{"compound": "indium gallium zinc oxide (InGaZnO4)", "space_group": "#10", "system": "aluminum at the zinc position complexed with the oxygen vacancy (Al(Zn)–V(O)), ordered alloy", "method": "HSE06", "total magnetization for charge state q = +3 [μ_B]": 0, "total magnetization for charge state q = +1 [μ_B]": 0}